At the r2SCAN level, ordered WTe1.5S0.5 in Cm shows a mean electron mass of 0.63 electron masses.
At the PBE level, an Al2GaAs2Sb(0 1 0) slab in Cm (t_film = 4.2 Å) shows an electron affinity of 3.62 eV.
At the SevenNet-l3i5+D3(BJ) (machine-learned potential) level, barium hafnium oxide (Ba2HfO4) in I4/mmm shows a volume of 16.8 Å³ per atom.
At the PBEsol level, a (10-10) slab of hafnium titanium carbide (Hf2TiC3) in P-3m1 (t_film = 5.5 Å) shows a work function of 3.79 eV.